First-principles data

| Crystal | Case | Method | Remark | Log10 of the uptake rate on W(110) over that on HfO2 (150 °C) | Log10 of the uptake rate on W(110) over that on HfO2 (250 °C) | Log10 of the uptake rate on W(110) over that on HfO2 (350 °C) |
|---|---|---|---|---|---|---|
| clean (110) surface of tungsten in comparison with amorphous HfO2 bearing 6.7 OH per square nanometer | initial uptake of tetrakis(tert-butoxo)hafnium after the inhibitor butanal (100 Pa; a layer with a one-molecule gap in each cell wherever it stays), precursor partial pressure 10 Pa | transition-state theory on r2SCAN+rVV10 (no better than guessing on published processes) | this method missed its lab check on sticking probabilities; first steps on ideal surfaces, not a film's selectivity; one patch of a glass that a learned potential made; this approach missed its lab check on selectivity; uptake on HfO2 is rough; uptake on W(110) may be too high | -7.3 | -8.0 | -8.5 |